First-principles data

formula  system  functional  remark  ⁴⁷Ti quadrupolar coupling constant [MHz]
AlN  Ti–Si complex (Ti_{Al}–Si_{Al}), charge -1, spin 3/2, about C1 symmetry, nucleus: Ti with 4 N at 2.07 to 2.24 Å, part of the defect and with the most spin  r²SCAN on HSE06 geometries  not checked against measurements  25.4